DFT results

triclinic C$_{2}$H$_{6}$N$_{10}$O$_{2}$ (P$\bar{1}$) was studied in r²SCAN+D4 (remark: doubtful), where its electron effective mass equals 4.90 m_e.
Within r²SCAN+rVV10, trigonal Zr$_{2}$TiS$_{6}$ (P$\bar{3}$1m) is found to have an electron effective mass of 0.70 m_e.
Within DFT (r2SCAN), orthorhombic K$_{4}$Li$_{2}$AlGaP$_{4}$ (I222) (under biaxial strain of -1.5% in the (001) plane) is found to have an electron effective mass of 0.72 m_e.
SbTaO4 (Cmc21) was studied in DFT (r2SCAN), where its electron effective mass equals 1.39 m_e.